Compound & Symmetry & System & Method & Remark & Result & experiment \\
\hline
HgGeSe$_{2}$ & Pmn2$_{1}$ & - & PBE & doubtful: it relaxed to a cell whose proportions differ from the given one's by over 8% & harmonic mean of the directional hole effective masses 1.048 m_e & - \\
Li2PBiO6 & R3 & - & mBJ & - & effective mass of electrons 0.83 m_e & - \\
Rb2InScSe4 & I-42m & - & LDA & - & cell volume per atom 27.7 Å³ per atom & - \\
rutile tin(IV) oxide & P4$_{2}$/mnm & ε$_{biax}$ = +1% in the (001) plane & HSE06@PBE & - & calculated bandgap 2.26 eV & unstrained SnO2 (P42/mnm): band gap 3.5 eV (approximate) \\